Formula  Case  Method  Remark  Thermochemical threshold energy at 0 K [eV]
gas-phase dissociative electron attachment e⁻ + PH2(NMe2) → PH(NMe2) + H⁻  -  CCSD(T)//ωB97X-D3(BJ)  not checked against measurements  2.42
the gas-phase dissociative ionization e⁻ + AlBr3(py) → AlBr3 + pyridine⁺ + 2 e⁻  py: pyridine  PBE0-D3(BJ)//ωB97X-D3(BJ)  not checked against measurements  10.68
the gas-phase dissociative electron attachment e⁻ + GeF4(py) → GeF3(py)⁻ (as loosely held pieces) + F  py: pyridine  r2SCAN-D4//ωB97X-D3(BJ)  not checked against measurements  1.94
gas-phase dissociative electron attachment e⁻ + SnH2Et2 → SnH2Et⁻ + C2H5  -  r2SCAN-D4//ωB97X-D3(BJ)  not checked against measurements  0.72
electron-induced loss of a singly charged hydrogen cation from gas-phase GeH3 leaving neutral GeH2 and 2 free electrons  -  ωB97M-V//ωB97X-D3(BJ)  not checked against measurements  15.81
H⁺ ejection from gaseous CHF=CF under electron impact (products: C2F2 + H⁺ + 2 e⁻)  parent molecule: 1,2-difluorovinyl radical  r2SCAN-D4//ωB97X-D3(BJ)  not checked against measurements  16.61
gas-phase DEA reaction SiHCl2I + e⁻ → SiHCl2 + I⁻  -  CCSD(T)//ωB97X-D3(BJ)  not checked against measurements  0.17
the gas-phase dissociative electron attachment e⁻ + MoCl3Br → MoCl2Br⁻ + Cl  -  CCSD(T)//ωB97X-D3(BJ)  not checked against measurements; a large triples correction  0.78
electron-induced loss of a singly charged hydrogen cation from gas-phase HNiPr2 leaving neutral (CH3)2CHNHCH(CH2)CH3 and 2 free electrons  parent molecule: diisopropylamine  B2GP-PLYP-D3(BJ)//ωB97X-D3(BJ)  this method's mean absolute error is over its lab check's limit  17.80
gas-phase dissociative ionization e⁻ + AlH2(nPr) → AlH2⁺ + nPr + 2 e⁻  -  B2GP-PLYP-D3(BJ)//ωB97X-D3(BJ)  not checked against measurements  10.27
the gas-phase dissociative electron attachment e⁻ + SiF2I → SiFI + F⁻  -  ωB97M-V//ωB97X-D3(BJ)  not checked against measurements  1.17
gas-phase dissociative electron attachment e⁻ + BCl(NMe2)2 → B(NMe2)2⁻ + Cl  -  ωB97M-V//ωB97X-D3(BJ)  not checked against measurements  5.33
gas-phase ion-pair formation e⁻ + nPrNH2 → nPr⁺ (rearranged) + NH2⁻ + e⁻  parent molecule: propylamine  r2SCAN-D4//ωB97X-D3(BJ)  not checked against measurements  9.97
the gas-phase dissociative ionization e⁻ + PH2(NMe2) → PH(NMe2)⁺ + H + 2 e⁻  -  r2SCAN-D4//ωB97X-D3(BJ)  not checked against measurements  9.78
gas-phase dissociative electron attachment e⁻ + hmds → (CH3)2SiNSi(CH3)3⁻ + CH3  parent molecule: bis(trimethylsilyl)aminyl radical  CCSD(T)//ωB97X-D3(BJ)  not checked against measurements  0.97
ZrCl(NH2)2⁺ + Cl + 2e⁻ channel in electron ionization of gaseous ZrCl2(NH2)2  -  ωB97M-V//ωB97X-D3(BJ)  not checked against measurements  11.52